At the HSE06 at r²SCAN's lattice level, the (B_Si + O_N) complex in sinoite (Si2N2O) (defect charge 0, C1 point symmetry) shows a B–O bond length at the defect of 1.380 Å and a mean O–Si distance (defect O to 2 Si neighbours) of 1.642 Å.